{"formula": "low-density non-crystalline InGaZnO4 (mass density 4.75 g/cm³)", "case": "O atom (neighbours Ga at 1.82 Å (which has 4 O), In at 2.08 Å (5 O), In at 2.18 Å (5 O)), non-defective cell, melt-quench realization 1", "xc": "LAK ΔSCF on r²SCAN geometries", "remark": "not checked against measurements; a learned potential made the glass", "O 1s BE shift vs. mean O BE of the defect-free film [eV]": 0.17}